First-principles data

Rb₄SiO₄ (rubidium orthosilicate) (space group No. 2) by HSE06 hybrid DFT => calculated least direct gap 4.24 eV, calculated band gap with spin-orbit coupling 4.18 eV
CsReBrCl₃ (space group No. 40) by r2SCAN+rVV10 shifted to the HSE06 gap => refractive index at 589 nm (along a) 1.53, refractive index at 589 nm (along b) 1.56, refractive index at 589 nm (along c) 2.13
Y2Br2Cl (space group C2/m) by HSE06 hybrid DFT => calculated least direct gap 1.29 eV, calculated band gap with spin-orbit coupling 1.21 eV
hexagonal GST124 by r2SCAN+rVV10 shifted to the HSE06 gap => refractive index at long wavelengths 6.36, electronic permittivity 40.4, refractive index at 589 nm 4.92, birefringence at long wavelengths 0.567, birefringence at 589 nm 1.285, onset of direct absorption at 1 per μm 0.65 eV [lab value: GeSb2Te4 (rock salt, Fm-3m): refractive index = 3.6 (film, at 650 nm, metastable crystalline)]
Sr₂Pd₄Ge₃Sb (space group No. 115) by r2SCAN meta-GGA => bulk modulus 90 GPa
LaCu₁₀In (space group No. 47) by r2SCAN meta-GGA => states at the Fermi level 0.39 per eV per atom
Ag4Te2SeS5 (space group Amm2) by r2SCAN+rVV10 => volume 24.6 Å³ per atom
ScNi₃Cu₂ (space group No. 191) by r2SCAN meta-GGA => interband ε2 (0.5 eV) 78, interband ε2 (0.75 eV) 76, interband ε2 (1 eV) 49, interband ε2 (1.25 eV) 35, interband ε2 (1.5 eV) 28, interband ε2 (2 eV) 16